Calculated properties

4H-SiC, Si vacancy defect complexed with an O interstitial, 4H polytype, charge -1, spin 1/2, on the hexagonal site of Si, about Cs symmetry, nucleus: C with 4 Si at 1.88 to 1.90 Å, 2.87 Å from the atom with the most spin
functional: HSE06
principal ¹³C hyperfine coupling constant of smallest magnitude: 9.86 MHz
middle principal component of the carbon-13 HFC tensor (ordered by magnitude): 10.1 MHz
¹³C hyperfine principal value Azz (largest in magnitude): 18.4 MHz
part of the ¹³C hyperfine constant a_iso due to core-electron spin polarization: -2.48 MHz